DFT results

- La-substituted wurtzite AlN (16.7% cation-site substitution), film orientation (0001), -2% biaxial strain, single quasi-random Al40La8N48 supercell, lowest unconstrained path located for switching 48 formula units: r²SCAN (remark: not checked against measurements) switching barrier 38.2 meV per formula unit
- polar orthorhombic (Pca21) Hf0.5Zr0.5O2 with Mg on 6.25% of the cation sites and compensating vacancies on 3.12% of the O sites, zero stress, single Hf15Zr15Mg2O62 SQS cell, homogeneous polarization switching with polar and spacer layers interchanged: r²SCAN (remark: not checked against measurements) switching barrier 51.2 meV per formula unit, energy of the reversed state relative to the start, with the dopants left in place 36.8 meV per formula unit, spontaneous polarization (half the charge switched along c) 43.5 μC/cm²
- polar orthorhombic (Pca21) ZrO2 with Sr on 3.12% of the cation sites and compensating vacancies on 1.56% of the O sites, (111) epitaxial film, biaxial strain of -2%, alloy modelled by one Zr31SrO63 SQS, spatially uniform switching where the spacer layers turn polar and the polar layers turn into spacers: r²SCAN (remark: not checked against measurements) switching barrier 35.7 meV per formula unit, energy of the reversed state relative to the start, with the dopants left in place 29.8 meV per formula unit, spontaneous polarization (half the charge switched along c) 48.7 μC/cm²
- polar orthorhombic (Pca21) Hf0.5Zr0.5O2 with Al on 6.25% of the cation sites and compensating vacancies on 1.56% of the O sites, zero external stress, single Hf15Zr15Al2O63 SQS cell, concerted ferroelectric switching by O migration across the cation layers via Pbcm: HSE06 on r²SCAN+rVV10 geometries (remark: not checked against measurements) switching barrier 170.8 meV per formula unit
- polar orthorhombic (Pca21) HfO2 with Al on 6.25% of the cation sites and compensating vacancies on 1.56% of the O sites, (001) film at +1% biaxial strain, one quasi-random Hf30Al2O63 cell, uniform polarization reversal with oxygen crossing the cation planes, through Pbcm: HSE06 on r²SCAN+rVV10 geometries (remark: not checked against measurements) switching barrier 199.2 meV per formula unit
- polar orthorhombic (Pca21) ZrO2 with Gd on 6.25% of the cation sites and compensating vacancies on 1.56% of the O sites, (111) epitaxial film, biaxial strain of -1%, alloy modelled by one Zr30Gd2O63 SQS, spatially uniform switching where the spacer layers turn polar and the polar layers turn into spacers: GGA-PBEsol (remark: not checked against measurements) switching barrier 21.4 meV per formula unit, energy of the reversed state relative to the start, with the dopants left in place 10.1 meV per formula unit, spontaneous polarization (half the charge switched along c) 50.1 μC/cm²
- polar orthorhombic (Pca21) ZrO2, film orientation (001), biaxial strain 0%, switching mode uniform, path via tetragonal: RPA@r²SCAN on r²SCAN+rVV10 geometries (remark: not checked against measurements) switching barrier 48.1 meV per formula unit
- Er-substituted wurtzite GaN (16.7% cation-site substitution), zero external stress, single Ga40Er8N48 SQS cell, lowest-lying free (unconstrained) switching path found, 48-f.u. cell: r²SCAN (remark: not checked against measurements) switching barrier 90.3 meV per formula unit
- Dy-substituted wurtzite AlN (33.3% cation-site substitution), σ = 0, Al32Dy16N48 SQS (one configuration), homogeneous P reversal, wurtzite → h-BN-like → inverted wurtzite: LDA (remark: not checked against measurements) switching barrier 186.3 meV per formula unit, energy of the reversed state relative to the start, with the dopants left in place 1.9 meV per formula unit, spontaneous polarization (half the charge switched along c) 108.0 μC/cm²
- Pca2₁ HfO2 with 6.25% Ce on the cation sites, biaxially strained (0%) (111) film, single Hf30Ce2O64 SQS, coherent polarization reversal through the tetragonal structure: HSE06 on r²SCAN+rVV10 geometries (remark: not checked against measurements) switching barrier 69.0 meV per formula unit
- wurtzite GaN co-doped with Ca (8.33% of cation sites) and Ge (8.33% of cation sites), σ = 0, Ga40Ca4Ge4N48 SQS (one configuration), homogeneous P reversal, wurtzite → h-BN-like → inverted wurtzite: HSE06 on r²SCAN+rVV10 geometries (remark: not checked against measurements) switching barrier 430.1 meV per formula unit
- polar orthorhombic (Pca21) HfO2 with Mg on 3.12% of the cation sites and compensating vacancies on 1.56% of the O sites, (111) film at +3% biaxial strain, one quasi-random Hf31MgO63 cell, lowest unconstrained path found for polarization reversal in 32 formula units: HSE06 on r²SCAN+rVV10 geometries (remark: not checked against measurements) switching barrier 23.3 meV per formula unit
- polar orthorhombic (Pca21) HfO2, film orientation (001), biaxial strain -3%, switching mode uniform, path via tetragonal: r²SCAN+rVV10 (remark: not checked against measurements) switching barrier 93.1 meV per formula unit, spontaneous polarization (half the charge switched along c) 63.7 μC/cm²
- wurtzite GaN co-doped with Zn (4.17% of cation sites) and Ti (4.17% of cation sites), zero external stress, single Ga44Zn2Ti2N48 SQS cell, lowest-lying free (unconstrained) switching path found, 48-f.u. cell: LDA (remark: not checked against measurements) switching barrier 118.0 meV per formula unit
- polar orthorhombic (Pca21) ZrO2 with Y on 12.5% of the cation sites and Mo on 6.25% of the cation sites, stress-free, one quasi-random Zr26Y4Mo2O64 cell, uniform polarization reversal through the tetragonal structure: r²SCAN+rVV10 (remark: not checked against measurements; the path passes a structure below both polar states; probably an upper bound) switching barrier 15.4 meV per formula unit
- polar orthorhombic (Pca21) Hf0.5Zr0.5O2 with Y on 6.25% of the cation sites and compensating vacancies on 1.56% of the O sites, (001) epitaxial film, biaxial strain of 0%, alloy modelled by one Hf15Zr15Y2O63 SQS, spatially uniform switching where the spacer layers turn polar and the polar layers turn into spacers: r²SCAN+rVV10 (remark: not checked against measurements) switching barrier 50.1 meV per formula unit, energy of the reversed state relative to the start, with the dopants left in place 17.4 meV per formula unit, spontaneous polarization (half the charge switched along c) 48.5 μC/cm²